## Al2PAs (space group R3m, No. 160)
M06-HF results
calculated band gap: 6.04 eV

## MnBaSO (space group P21/m, No. 11), +2% biaxial strain in the (010) plane
r2SCAN+rVV10 results
magnetic moment: 0.00 μB/atom

## Sc2PSe (space group P4/mmm, No. 123), on the lattice of Sc2AsSe
HSE06 hybrid DFT results
calculated band gap: 0.00 eV

## Ge5SSe3Te (space group R3m, No. 160), at 3 GPa
HSE06 hybrid DFT results
calculated band gap: 0.57 eV

## AlGa3Sb3As (space group Pm, No. 6)
r2SCAN meta-GGA results
volume: 27.5 Å³/atom

## AcNaSbH (space group P-6m2, No. 187), +2% uniaxial strain along [0001], other dimensions held
HSE06 hybrid DFT results
calculated smallest direct gap: 1.423 eV
energy relative to the unstrained cell: 2.503 meV/atom
uniaxial stress, positive in tension: 1.681 GPa

## KRbAl2Se4 (space group Pm), on the lattice of KRbAl2S4
r2SCAN meta-GGA results
mean distance to the nearest neighbour: 2.607 Å
mean distance from the Se site to its 2 nearest neighbours: 2.367 Å

## In4Al3P6Bi (space group Cm, No. 8)
TASK results
remark: doubtful
hole mass (harmonic mean over directions): 0.290 m_e

## Ti2PbO5 (space group C2, No. 5)
DFT (PBEsol) results
lowest optical phonon at the zone centre (negative if imaginary): -41.89 cm⁻¹
mean electronic relative permittivity: 6.615
long-wavelength refractive index (mean over directions): 2.572

## Cu3ZnLa2 (space group Pmm2, No. 25)
PET-OMat-S (machine-learned potential) results
formation energy: -0.26 eV/atom

## AuPd2V (space group P4/mmm, No. 123), on the lattice of VPd2Cu
MS1 results
density of states within about 0.2 eV of the Fermi level: 0.768 states/eV per atom
mean Fermi velocity: 4.091 10⁵ m/s

## Cd4BeSeTe4 (space group Imm2, No. 44)
HSE06 hybrid DFT results
calculated smallest direct gap: 1.624 eV

## Au2RbCsCl2F4 (space group Cm, No. 8)
PET-MAD-S 1.6 (machine-learned potential) results
formation energy: -1.71 eV/atom

## zinc-blende CdSe (space group F-43m), +3% uniaxial strain along [111]
r2SCAN meta-GGA results
lattice constant a: 6.163 Å
density: 5.435 g/cm³
mean distance to the nearest neighbour: 2.665 Å
shortest distance from Cd to its first shell of neighbours: 2.665 Å
longest distance from Cd to its first shell of neighbours: 2.682 Å
mean transverse strain: -0.911 %
measured: unstrained CdSe (sphalerite, F-43m): a = 6.05 Å (298 K); unstrained CdSe (zincblende, F-43m): density = 5.67 g/cm³

## Ge5STe4 (space group C2/m, No. 12)
optPBE-vdW results
calculated smallest direct gap: 0.335 eV

## In2Cu6N (space group Fm-3m, No. 225)
PET-OMAD-S (machine-learned potential) results
longitudinal speed of sound in a polycrystal: 4.282 km/s
transverse speed of sound in a polycrystal: 1.865 km/s
elastic Debye temperature: 267.1 K